Calculated properties

Q: What does r2SCAN-D4//ωB97X-D3(BJ) give for the gas-phase formation of Cu(SiH3) and SiH3Cl from CuCl and Si2H6 by silylation (remark: not checked against measurements; the saddle lies below the separated products)?
A: The enthalpy barrier at 298 K with respect to the free reactants on the singlet potential energy surface is -71.3 kJ mol⁻¹.

Task: estimate the PBE0-D3(BJ) result for the gas-phase reaction As(OEt)3 → AsH(OEt)2 + MeCHO (remark: not checked against measurements).
Answer: single-step barrier height in enthalpy at 298 K 194.2 kJ mol⁻¹ and ΔS‡ (298 K, 1 bar), one step -19 J/(mol K)

Task: estimate the ωB97M(2)//PBE0-D3(BJ) result for the gas-phase reaction Ga(NEtMe)3 → Ga(NHMe)(NEtMe)2 + C2H4 (remark: not checked against measurements).
Answer: single-step barrier height in enthalpy at 298 K 268.9 kJ mol⁻¹

Q: What does PBE0-D3(BJ) give for the gas-phase reaction AlH2(OtBu) → AlH2(OH) + Me2C=CH2 (remark: not checked against measurements)?
A: The single-step barrier height in enthalpy at 298 K is 241.2 kJ mol⁻¹ and the ΔS‡ (298 K, 1 bar), one step is 13 J/(mol K).

Task: estimate the r2SCAN+rVV10//PBE0-D3(BJ) result for the gas-phase reaction vtms → Si(CH2)(CH3)(CHCH2) + CH4 (vtms: vinyltrimethylsilane, SiC5H12) (remark: the same calculation in ωB97M-V missed its lab check on main-group barriers).
Answer: activation enthalpy of an individual reaction step at 298 K 349.2 kJ mol⁻¹

Task: estimate the ωB97M(2)//PBE0-D3(BJ) result for the gas-phase reaction Hf(iBu)(NMe2)3 → HfH(NMe2)3 + Me2C=CH2 (remark: not checked against measurements).
Answer: single-step barrier height in enthalpy at 298 K 122.7 kJ mol⁻¹

Q: What does ωB97M-V//PBE0-D3(BJ) give for the gas-phase reaction SbI3 + HF → SbFI2 + HI (remark: not checked against measurements; the barrier from the reactants' complex may be much higher)?
A: The Δ‡H (one step, 298 K, from separated reactants) is 68.7 kJ mol⁻¹, the one-step Gibbs activation energy at 298 K and 1 bar with respect to the free reactants is 107 kJ mol⁻¹, the one-step Gibbs activation energy at 500 K and 1 bar with respect to the free reactants is 135 kJ mol⁻¹ and the one-step Gibbs activation energy at 700 K and 1 bar with respect to the free reactants is 162 kJ mol⁻¹.

Task: estimate the ωB97M(2)//PBE0-D3(BJ) result for the gas-phase reaction Ta(NtBu)(NEt2)3 + HF → Ta(NtBu)F(NEt2)2 + HNEt2 (remark: not checked against measurements; the reactants first form a complex; the barrier from the reactants' complex may be much higher).
Answer: Δ‡H (one step, 298 K, from separated reactants) -32.9 kJ mol⁻¹

Q: What does PBE0-D3(BJ) give for the gas-phase reaction SiF3(OEt) → SiHF3 + MeCHO (remark: not checked against measurements)?
A: The single-step barrier height in enthalpy at 298 K is 295.5 kJ mol⁻¹ and the ΔS‡ (298 K, 1 bar), one step is -6 J/(mol K).

Q: What does ωB97M-V//PBE0-D3(BJ) give for the gas-phase reaction SnH3(OtBu) → SnH3(OH) + Me2C=CH2 (remark: not checked against measurements)?
A: The single-step barrier height in enthalpy at 298 K is 244.9 kJ mol⁻¹, the ΔG‡ (298 K, 1 bar), one step is 240 kJ mol⁻¹, the ΔG‡ (500 K, 1 bar), one step is 237 kJ mol⁻¹ and the ΔG‡ (700 K, 1 bar), one step is 234 kJ mol⁻¹.

Task: estimate the PW6B95-D3(BJ)//ωB97X-D3(BJ) result for the protolytic elimination of HCl from MoOCl4 + HI to form MoOCl3I in the gas phase (remark: the same calculation in ωB97M-V missed its lab check on activation energies).
Answer: enthalpy barrier at 298 K with respect to the free reactants on the singlet potential energy surface 42.3 kJ mol⁻¹

Task: estimate the ωB97M-V//PBE0-D3(BJ) result for the gas-phase reaction Ti(NEtMe)4 + H2 → TiH(NEtMe)3 + HNEtMe (remark: not checked against measurements).
Answer: Δ‡H (one step, 298 K, from separated reactants) 118.3 kJ mol⁻¹, one-step Gibbs activation energy at 298 K and 1 bar with respect to the free reactants 161 kJ mol⁻¹, one-step Gibbs activation energy at 500 K and 1 bar with respect to the free reactants 189 kJ mol⁻¹ and one-step Gibbs activation energy at 700 K and 1 bar with respect to the free reactants 218 kJ mol⁻¹

Q: What does ωB97M-V//ωB97X-D3(BJ) give for the gas-phase reaction Hf(CH3O)(MeCp)2(CH3) + SiH3OH → Hf(OSiH3)(MeCp)2(CH3) + CH3OH (second reactant: a molecular model of a lone silanol, in its smallest model; surface modeled: silica) (remark: not checked against measurements)?
A: The enthalpy barrier at 298 K with respect to the free reactants on the singlet potential energy surface is -9.3 kJ mol⁻¹.

Task: estimate the ωB97M-V//ωB97X-D3(BJ) result for the gas-phase reaction Hf(CH3O)3Cp + SiH3OH → Hf(OSiH3)(CH3O)3 + CpH (second reactant: a molecular model of a lone silanol, in its smallest model; surface modeled: silica) (remark: not checked against measurements).
Answer: enthalpy barrier at 298 K with respect to the free reactants on the singlet potential energy surface 42.9 kJ mol⁻¹

Q: What does ωB97M-V//PBE0-D3(BJ) in PySCF give for the gas-phase reaction Al(iPr-amd)Cl2 → Al(CH3)Cl2 + CH3CH(CH3)NC(CH3)NCHCH3 (iPr-amd: N,N'-diisopropylacetamidinate) (remark: this method missed its lab check on main-group barriers; the saddle lies below the separated products; a bond opens before this saddle, over an unknown barrier)?
A: The activation enthalpy of an individual reaction step at 298 K is 252.8 kJ mol⁻¹.

Task: estimate the ωB97M(2)//PBE0-D3(BJ) result for the gas-phase reaction Mo(NMe2)4 + NH3 → Mo(NH2)(NMe2)3 + HNMe2 (remark: not checked against measurements; the barrier from the reactants' complex may be much higher).
Answer: Δ‡H (one step, 298 K, from separated reactants) 47.8 kJ mol⁻¹